First-principles data

We ran vdW-DF2 on NP7Si8 (space group Cm) (remark: doubtful: the cell and its end members may not have kept one structure) and found that its energy of mixing ΔE_mix (reference states: SiN and SiP, both in space group Pnnm) is 75.16 meV atom⁻¹.
When a Mg atom occupying a Bi lattice site in AuBiOS (space group Cmme) (1 in 8) is calculated with r2SCAN, the substitution energy is -2.4 eV.
We ran r2SCAN on the (11-20) surface of Ga2Al3P5 (space group R3m) (3.9 Å film) and found that its surface energy is 0.8 J/m2.
We ran PBEsol on a neutral H interstitial in Ru2NiB2 (space group P4/mbm) (40-atom cell) and found that its density of states within about 0.4 eV of the Fermi energy is 0.623 states/eV per atom.
When CoPt3 (space group Pmmm) is calculated with vdW-DF, the theoretical band gap is 0.0 eV.
When IrSiSr (space group P213) is calculated with PBEsol, the VRH Poisson's ratio is 0.411, the longitudinal sound speed in the polycrystalline material is 3.845 km s⁻¹, the polycrystalline shear wave velocity is 1.495 km s⁻¹ and the Debye temperature derived from elastic moduli is 179.4 K.
When Cs2LiNaSeTe (space group I212121) is calculated with PBEsol, the ρ is 4.111 g/cc, the mean nearest-neighbour distance is 3.152 Å, the a is 7.055 Å, the lattice parameter b is 7.093 Å, the lattice parameter c is 16.22 Å and the mean Te–neighbor distance (4 nearest neighbors) is 3.016 Å.
When AlI4Na (space group I-4) is calculated with MS1, the theoretical band gap is 4.5 eV.
When the (110) face of BiNbZr2 (space group P4/mmm) (10.4 Å film) is calculated with HSE03, the WF is 4.1 eV.
We ran r2SCAN on a Ti atom occupying an Y lattice site in CuO8W2Y (space group P2/c) (1 in 4) and found that its net spin magnetic moment per cell is 1 Bohr magnetons and its maximum local spin moment is 0.702 Bohr magnetons.
When a (001) film of Al2GeMn (about 8 Å thick (on the ordered crystal's own axes), with Ga for the outermost Al) is calculated with PBEsol+DMFT, the largest local d moment surviving at long times in the paramagnet is 1.962 Bohr magnetons and the max. d-shell μ_inst is 2.594 Bohr magnetons.
When F6SrZn2 (space group P-31m) is calculated with PBEsol, the a is 5.323 Å, the lattice parameter c is 5.193 Å, the ρ is 4.330 g/cc, the mean nearest-neighbour distance is 2.081 Å and the mean Zn–neighbor distance (6 nearest neighbors) is 2.037 Å.